Calculated properties

DFT-r2SCAN predicts that Sc2SbTe [R-3m, rhombohedral] has a ratio of the second-greatest to the greatest of the three principal plasma energies of 1, a share of sunlight that a flat surface absorbs of 60 %, a transmittance of daylight through a film 10 nm thick of 42 %, a plasmonic quality −ε1/ε2 at 800 nm of 0.00, a reflectance at 800 nm of 32 % and a contrast of the reflectance between polarisations at 800 nm of 1 points. r2SCAN+rVV10 gives Sc3GeS2 [Immm, orthorhombic] a ratio of the second-greatest to the greatest of the three principal plasma energies of 0.92, a share of sunlight that a flat surface absorbs of 57 %, a transmittance of daylight through a film 10 nm thick of 37 %, a plasmonic quality −ε1/ε2 at 633 nm of 0.00, a reflectance at 633 nm of 38 % and a contrast of the reflectance between polarisations at 633 nm of 3 points. DFT-r2SCAN gives Mo11Cr5 [Pm, monoclinic] a ratio of the second-greatest to the greatest of the three principal plasma energies of 0.98, a share of sunlight that a flat surface absorbs of 36 %, a transmittance of daylight through a film 200 nm thick of 0.00 %, a plasmonic quality −ε1/ε2 at 555 nm of 0.00, a reflectance at 555 nm of 60 % and a contrast of the reflectance between polarisations at 555 nm of 1 points. r2SCAN+rVV10 gives Zr5Sn3 [P63/mcm] a ratio of the second-greatest to the greatest of the three principal plasma energies of 0.68, a share of sunlight that a flat surface absorbs of 48 %, a transmittance of daylight through a film 10 nm thick of 23 %, a plasmonic quality −ε1/ε2 at 1550 nm of 0.00, a reflectance at 1550 nm of 62 % and a contrast of the reflectance between polarisations at 1550 nm of 16 points. DFT-r2SCAN predicts that Fe4CoAl [P4/mmm, tetragonal] has a ratio of the second-greatest to the greatest of the three principal plasma energies of 0.99, a share of sunlight that a flat surface absorbs of 38 %, a transmittance of daylight through a film 10 nm thick of 25 %, a plasmonic quality −ε1/ε2 at 633 nm of 0.15, a reflectance at 633 nm of 55 % and a contrast of the reflectance between polarisations at 633 nm of 3 points. DFT-r2SCAN predicts that Ta4CN3 [Pm-3m, cubic] has a ratio of the second-greatest to the greatest of the three principal plasma energies of 1, a share of sunlight that a flat surface absorbs of 11 %, a transmittance of daylight through a film 10 nm thick of 31 %, a plasmonic quality −ε1/ε2 at 633 nm of 2.77, a reflectance at 633 nm of 88 % and a contrast of the reflectance between polarisations at 633 nm of 0 points. DFT-r2SCAN gives Rb4Au7Sn2 [R-3m, rhombohedral] a ratio of the second-greatest to the greatest of the three principal plasma energies of 0.74, a share of sunlight that a flat surface absorbs of 58 %, a transmittance of daylight through a film 10 nm thick of 37 %, a plasmonic quality −ε1/ε2 at 633 nm of 0.00, a reflectance at 633 nm of 34 % and a contrast of the reflectance between polarisations at 633 nm of 9 points. DFT-r2SCAN gives Zr2Se2S [C2/m] a ratio of the second-greatest to the greatest of the three principal plasma energies of 0.99, a share of sunlight that a flat surface absorbs of 55 %, a transmittance of daylight through a film 10 nm thick of 65 %, a plasmonic quality −ε1/ε2 at 633 nm of 0.00, a reflectance at 633 nm of 29 % and a contrast of the reflectance between polarisations at 633 nm of 6 points. DFT-r2SCAN gives Pt5AlP [P4/mmm, tetragonal] a ratio of the second-greatest to the greatest of the three principal plasma energies of 0.82, a share of sunlight that a flat surface absorbs of 41 %, a transmittance of daylight through a film 10 nm thick of 13 %, a plasmonic quality −ε1/ε2 at 633 nm of 0.00, a reflectance at 633 nm of 62 % and a contrast of the reflectance between polarisations at 633 nm of 5 points. r2SCAN+rVV10 gives MgBi2 [C2/m, monoclinic] a ratio of the second-greatest to the greatest of the three principal plasma energies of 0.62, a share of sunlight that a flat surface absorbs of 32 %, a transmittance of daylight through a film 200 nm thick of 0.00 %, a plasmonic quality −ε1/ε2 at 555 nm of 0.33, a reflectance at 555 nm of 67 % and a contrast of the reflectance between polarisations at 555 nm of 21 points. r2SCAN+rVV10 predicts that InSb4Te7 [P-3m1, trigonal] has a ratio of the second-greatest to the greatest of the three principal plasma energies of 1, a share of sunlight that a flat surface absorbs of 35 %, a transmittance of daylight through a film 10 nm thick of 9 %, a plasmonic quality −ε1/ε2 at 633 nm of 0.00, a reflectance at 633 nm of 65 % and a contrast of the reflectance between polarisations at 633 nm of 3 points. DFT-r2SCAN gives TiRu3O8 [Immm, orthorhombic] a ratio of the second-greatest to the greatest of the three principal plasma energies of 0.70, a share of sunlight that a flat surface absorbs of 63 %, a transmittance of daylight through a film 10 nm thick of 54 %, a plasmonic quality −ε1/ε2 at 633 nm of 0.00, a reflectance at 633 nm of 27 % and a contrast of the reflectance between polarisations at 633 nm of 22 points. r2SCAN+rVV10 gives MgP2 [C2/m] a ratio of the second-greatest to the greatest of the three principal plasma energies of 0.56, a share of sunlight that a flat surface absorbs of 58 %, a transmittance of daylight through a film 200 nm thick of 2 %, a plasmonic quality −ε1/ε2 at 555 nm of 0.00, a reflectance at 555 nm of 30 % and a contrast of the reflectance between polarisations at 555 nm of 13 points. DFT-r2SCAN gives TaB [Cmcm] a ratio of the second-greatest to the greatest of the three principal plasma energies of 1, a share of sunlight that a flat surface absorbs of 42 %, a transmittance of daylight through a film 10 nm thick of 23.6 %, a plasmonic quality −ε1/ε2 at 555 nm of 0.04, a reflectance at 555 nm of 54 % and a contrast of the reflectance between polarisations at 555 nm of 2 points. DFT-r2SCAN gives Hf3GaN [Cmcm, orthorhombic] a ratio of the second-greatest to the greatest of the three principal plasma energies of 0.60, a share of sunlight that a flat surface absorbs of 48 %, a transmittance of daylight through a film 200 nm thick of 0.00 %, a plasmonic quality −ε1/ε2 at 555 nm of 0.00, a reflectance at 555 nm of 49 % and a contrast of the reflectance between polarisations at 555 nm of 4 points. DFT-r2SCAN gives Sc2SbSe [Pmmn, orthorhombic] a ratio of the second-greatest to the greatest of the three principal plasma energies of 0.77, a share of sunlight that a flat surface absorbs of 62 %, a transmittance of daylight through a film 10 nm thick of 40 %, a plasmonic quality −ε1/ε2 at 633 nm of 0.00, a reflectance at 633 nm of 35 % and a contrast of the reflectance between polarisations at 633 nm of 1 points.